Computed values

* gaseous SbH(iPr)2, name: hydridodiisopropylantimony: ωB97X-D3(BJ) Sb–H distance (center to ligand) 1.711 Å, Sb–C distance (center to ligand) 2.157 Å, bond angle ∠(C–Sb–C) 98 degrees, minimum C-Sb-H angle 94 degrees, maximum C–Sb–H valence angle 95 degrees